Compound & Symmetry & Case & experiment & Method & Result \\
\hline
ordered InP0.5As0.5 & R-3m & (11-20) facet, film thickness 3.9 Å & - & DFT-PBEsol & density of states within about 0.2 eV of the Fermi energy 0.307 states/eV per atom \\
In (indium) & I-43d & (001) facet, film thickness 3.9 Å & In (I4/mmm): mean surface energy 0.674 J/m² (high temperature, near melting point) & DFT-PBEsol & surface energy σ 0.59 J m⁻² \\